Computed values

amorphous phase of In-Ga-Zn-O with 4:1:1 cation stoichiometry, O atom (bonded to 3 In and 1 Zn; 3.79 Å from the defect) at an O vacancy with one H 3.6 Å away (charge -1; as H on metal; the missing O was bonded to 2 In, 1 Ga and 1 Zn; the metals nearest to the vacant site are Zn at 1.8 Å, In at 1.8 Å, Zn at 2.5 Å, In at 2.7 Å and In at 3.5 Å) by r²SCAN (remark: such values missed their lab check; a learned potential made the glass; it may ionize in a larger cell; metals trap two of the electrons, and in HSE06 such forms are almost never as stable as charge +1; the sign means little, as η is near 1) => quadrupole coupling C_Q of ¹⁷O 2.85 MHz, field-gradient asymmetry η 0.93
InSb (space group F-43m) doped with 9.0×10²⁰ cm⁻³ Bi occupying 6.25% of the Sb sublattice, neutral dopants in a periodic supercell, lattice constants fixed at the undoped r2SCAN+rVV10 values, without SOC by TASK on r2SCAN geometries (remark: not checked against measurements) => band velocity relative to the undoped band's (corrected for the array's band folding, conduction band, at the level that one electron per dopant would reach) 1.01, spectral weight kept by the unfolded band (conduction band, at the level that one electron per dopant would reach) 98 %, share of the band on Bi (conduction band, at the level that one electron per dopant would reach) 3.4 %, share of the band on the replaced atom before doping (conduction band, at the level that one electron per dopant would reach) 3.3 %
amorphous oxide of In and Ga in the atomic ratio 1:2, Ga atom (bonded to 4 O at 1.79 to 1.91 Å), non-defective cell, melt-quench realization 3 by HSE06 on r2SCAN geometries (remark: such values missed their lab check; a learned potential made the glass) => quadrupole coupling C_Q of ⁷¹Ga -18.9 MHz
amorphous oxide of In and Zn in the atomic ratio 1:2, O atom (neighbours Zn at 1.99 Å (which has 4 O), Zn at 2.02 Å (3 O), In at 2.08 Å (4 O), Zn at 2.20 Å (4 O); 2.52 Å from the defect) at an O vacancy holding one H (charge +1; as H on metal; the missing O was bonded to 1 In and 3 Zn; nearest metals Zn at 1.7 Å, In at 1.9 Å, Zn at 2.2 Å, Zn at 2.7 Å and In at 3.3 Å) by LAK ΔSCF on r2SCAN geometries (remark: not checked against measurements; a learned potential made the glass; without the cell's charged background, about 0.2 eV higher per unit of positive charge) => core-level O 1s binding-energy shift (relative to its element's mean in the defect-free film) 0.34 eV
amorphous InGaZnO4 (cooled at 270 K/ps), O atom (of a hydroxyl; neighbours Ga at 1.89 Å (which has 5 O), In at 2.27 Å (6 O), Ga at 2.31 Å (5 O); H at 1.002 Å; 1.0 Å from the defect) at interstitial H (charge +1; as a hydroxyl; nearest metals Ga at 2.5 Å, Ga at 2.6 Å, Ga at 2.7 Å, In at 2.8 Å and Zn at 2.8 Å) by LAK with a full core hole on r2SCAN geometries (remark: such values missed their lab check; a learned potential made the glass) => shift of the onset of the O K-edge absorption (relative to the same atom without the defect) 1.66 eV, shift of the centroid of the O K-edge absorption (relative to the same atom without the defect) 0.86 eV
bare NiSi(010), in the setting Pnma, whose b is the shortest axis, Cl atom (bonded to Al, and to Ni of the surface) of intact adsorbed AlMeCl2, coverage 0.89 per nm² by PBEsol ΔSCF on r2SCAN+rVV10 geometries (remark: not checked against measurements; the thin slab distorts; the surface is metastable, as it has a lower form; at best metastable, as a reacted form is lower) => core-level Cl 2p3/2 binding-energy shift (relative to Cl bonded to Al in gaseous AlMeCl2, after adding the adsorbate-free surface's work function) -2.19 eV
HfZrO4 (HZO) (Pc, monoclinic), La–W complex (La_Zr–W_Hf), polar orthorhombic phase, Hf and Zr in alternate (001) planes, charge -3, spin 1, about C1 symmetry, nucleus: W with 6 O at 2.07 to 2.29 Å and 1 Zr at 2.85 Å, part of the defect and with the most spin by HSE06 (remark: transition-metal guests' couplings missed their lab check; much of the isotropic part may be the PAW potential's error; the PAW potential made test molecules' isotropic parts too large; the orbital term is left out, and may be large; the isotropic part lacks core polarization; in a test radical the isotropic part was over 25% off the all-electron value) => principal ¹⁸³W hyperfine value (smallest in size) -141 MHz, principal ¹⁸³W hyperfine value (middle in size) -146 MHz, principal ¹⁸³W hyperfine value (largest in size) -155 MHz
amorphous Al2O3 on an amorphous In3GaZn2O8 substrate, Al atom (bonded to 1 F at 1.73 Å and 3 O at 1.77 to 1.80 Å; bonded to the added F; 1.3 Å into the amorphous Al2O3 from the interface) at an O vacancy with added H and F (charge +2; 1.5 Å into the amorphous Al2O3 from the interface) in a stack by PBEsol ΔSCF on HSE06 geometries (remark: atoms' shifts narrowly missed their lab check; one small model of the interface; includes a wider rearrangement of the stack; the frozen core made Al's shifts 12% off in test molecules) => core-level Al 2p binding-energy shift (relative to the same atom without the defect) 0.67 eV, initial-state part of the Al 2p shift (relative to the same atom without the defect) 0.58 eV, final-state (screening) part of the Al 2p shift (relative to the same atom without the defect) 0.09 eV
W (Im-3m), step along [-111] on the (211) surface, unreconstructed, one layer high, from the vicinal (523) surface with terraces 11.2 Å wide by RPBE on rescaled PBEsol geometries (remark: the same calculation in r2SCAN+rVV10 missed its lab check; not converged with the slab's thickness or the k-mesh) => step formation energy per period 169 meV, step formation energy per length 61.0 meV/Å
the reaction NH3* + I* → NH2* + HI* on Sc/Si-terminated ScSi(010) (axes c < a < b) by rev-vdW-DF2 (remark: a lower path, on which other bonds change too, may exist) => N-H distance in the transition state (breaking bond) 3.31 Å, H-I distance in the transition state (forming bond) 1.68 Å, magnitude of the transition state's imaginary frequency (rigid slab) 62 cm-1, net Bader charge on the adsorbate in the transition state -0.79 e, zero-point correction to the forward barrier -0.23 eV
V at the Σ19 (116)[1-10] symmetric tilt grain boundary in bcc Mo, substituting for Mo 3.7 Å from the boundary plane, one solute atom per 0.61 nm² by r²SCAN (remark: this method missed its lab check) => segregation energy from a substitutional site in bulk Mo (negative if bound) 0.07 eV
H atom transfer from adsorbed SiHCH3 to the Si-terminated Mo5Si3(110) surface, leaving SiCH3* by harmonic transition-state theory on optB88-vdW//rev-vdW-DF2 (remark: the same calculation in rev-vdW-DF2 missed its lab check on barriers) => log10 of the forward rate constant in s⁻¹ (200 °C) 9.7, log10 of the forward rate constant in s⁻¹ (300 °C) 10.2, log10 of the forward rate constant in s⁻¹ (400 °C) 10.6, log10 of the backward rate constant in s⁻¹ (300 °C, per site at unit coverages) 7.0